DFT results

Task: estimate the GGA-PBE result for CdCu₃O₄ (Pm) ((001) biaxial strain, ε = +3.6%) (remark: doubtful: it includes the strain energy of another functional's geometry).
Answer: strain energy Es -1.317 meV/atom

Task: estimate the PET-MAD-S 1.6 (machine-learned potential) result for ZrMoCS (P6̄m2) ((0001) biaxial strain, ε = +0.5%).
Answer: strain energy Es 0.630 meV/atom and mean in-plane stress (negative in compression) 1.425 GPa

Q: What does PET-OMAD-S+D3(BJ) (machine-learned potential) give for monoclinic Ag₃VO₄ (-2.25% equibiaxial strain in (001), other strain components zero)?
A: The strain energy Es is 7.545 meV/atom and the mean in-plane stress (negative in compression) is -4.267 GPa.

Q: What does MACE-MPA-0 (machine-learned potential) give for BaPdNiAs₂ (I4̄m2) ((110) biaxial strain, ε = -0.5%)?
A: The strain energy Es is 0.233 meV/atom and the mean in-plane stress (negative in compression) is -0.349 GPa.